Simulation summary

[RPA@r2SCAN] tetragonal MgAlNS [P4/mmm]: formation energy = -0.87 eV per atom
[HSE06] tetragonal ordered Cs₀.₅Na₀.₅Cl [P4/nmm]: formation energy = -1.97 eV per atom